Calculated properties

Within HISS, Ni_Hf in monoclinic hafnium(IV) oxide (total magnetic moment 2 μB for q = -2 and 1 μB for q = -3) (remark: a lower electronic state was found; the host also self-traps holes; such values missed their lab check) is found to have a vertical emission energy if radiative (hole capture at charge -3) of 4.44 eV. Zn_Si in low quartz (silicon(IV) oxide) (total magnetic moment 1 μB for q = -1 and 0 μB for q = -2) was studied in HSE06 hybrid DFT (remark: such energies were too low in their lab check), where its vertical emission energy if radiative (electron capture at charge -1) equals 3.74 eV, its vertical photoionization energy (electron release from charge -2) equals 5.42 eV, its vertical emission energy if radiative (hole capture at charge -2) equals 2.40 eV and its vertical photoionization energy (hole release from charge -1) equals 4.08 eV. Within HISS, Os_Zr in monoclinic zirconium(IV) oxide (P2_1/c, monoclinic) (net magnetization 1 μB (q = -3), 0 μB (q = -4), metastable geometry for q = -3) (remark: one charge is never the lowest (negative U); the host also self-traps holes; such values missed their lab check) is found to have a vertical emission energy if radiative (hole capture at charge -4) of 3.96 eV and a vertical photoionization energy (hole release from charge -3) of 5.93 eV. Within r2SCAN meta-GGA, Mo_i in hexagonal gallium mononitride (net magnetization 0 μB (q = +4), 1 μB (q = +3), metastable geometry for q = +3) (remark: a lower electronic state was found; such energies were too low in their lab check) is found to have a vertical emission energy if radiative (electron capture at charge +4) of 0.97 eV and a vertical photoionization energy (hole release from charge +4) of 1.40 eV. Within HSE06 hybrid DFT, V_In in cubic diindium trioxide (In site in a shell of 6 O, mean radius 2.19 Å, charge states +1 and 0 with net moments of 2 μB and 1 μB respectively) (remark: the same atoms are lower as another defect; such energies were too low in their lab check) is found to have a vertical emission energy if radiative (electron capture at charge +1) of 0.67 eV and a vertical photoionization energy (electron release from charge 0) of 2.58 eV. Au on Si's site in 4H-SiC (P63mc) (on the hexagonal site of Si, net spin 2 μB at charge -1 and 1 μB at charge -2) was studied in r2SCAN meta-GGA (remark: such energies were too low in their lab check), where its vertical emission energy if radiative (electron capture at charge -1) equals 0.54 eV, its vertical photoionization energy (electron release from charge -2) equals 1.03 eV, its vertical emission energy if radiative (hole capture at charge -2) equals 1.57 eV and its vertical photoionization energy (hole release from charge -1) equals 2.07 eV. Within DD-r²SCAN, interstitial N in diamond cubic Si (Fd-3m) (net spin 1 μB at charge 0 and 0 μB at charge -1, in a metastable form at charge 0) (remark: such values missed their lab check) is found to have a vertical emission energy if radiative (electron capture at charge 0) of 0.66 eV, a vertical photoionization energy (electron release from charge -1) of 0.92 eV, a vertical emission energy if radiative (hole capture at charge -1) of 0.23 eV and a vertical photoionization energy (hole release from charge 0) of 0.48 eV. Se_O in InGaZnO4 (indium gallium zinc oxide) (P2/m, monoclinic) (cations ordered, O site, first shell of 2 Ga + 2 Zn with mean distance 2.03 Å, m_tot = 1 μB at q = +3 and 0 μB at q = +2, metastable (not lowest-energy) state at q = +3) was studied in DD-r²SCAN (remark: one charge is never the lowest (negative U); such values missed their lab check), where its vertical emission energy if radiative (electron capture at charge +3) equals 2.28 eV and its vertical photoionization energy (hole release from charge +3) equals 1.80 eV. Within HISS, C on N's site in beta-Si3N4 (P63/m) (on the N site with 3 Si neighbours at a mean 1.73 Å, net spin 1 μB at charge 0 and 0 μB at charge -1, in a metastable form at charge -1) (remark: such values missed their lab check) is found to have a vertical emission energy if radiative (electron capture at charge 0) of 2.64 eV, a vertical photoionization energy (electron release from charge -1) of 4.45 eV, a vertical emission energy if radiative (hole capture at charge -1) of 2.18 eV and a vertical photoionization energy (hole release from charge 0) of 3.99 eV. Within r2SCAN meta-GGA, Mg on Hf's site in HfZrO4 (Pc) (net spin 1 μB at charge +1 and 0 μB at charge 0, in a metastable form at charge 0) (remark: the same atoms are lower as another defect; such energies were too low in their lab check) is found to have a vertical emission energy if radiative (electron capture at charge +1) of 3.07 eV. As_O in β-gallium sesquioxide (C2/m, monoclinic) (O sublattice position coordinated by 3 Ga atoms, mean separation 1.91 Å, total spin magnetization 1 μB (charge state +2), 0 μB (charge state +1), metastable state of the +1 defect) was studied in HISS (remark: one charge is never the lowest (negative U); the host also self-traps holes; such values missed their lab check), where its vertical emission energy if radiative (hole capture at charge +1) equals 1.58 eV and its vertical photoionization energy (hole release from charge +2) equals 4.01 eV. Within DD-r²SCAN, Cd_Al in wurtzite aluminium nitride (total magnetic moment 2 μB for q = +1 and 1 μB for q = 0) (remark: such values missed their lab check) is found to have a vertical emission energy if radiative (electron capture at charge +1) of 5.21 eV, a vertical photoionization energy (electron release from charge 0) of 6.37 eV, a vertical emission energy if radiative (hole capture at charge 0) of 0.27 eV and a vertical photoionization energy (hole release from charge +1) of 1.44 eV.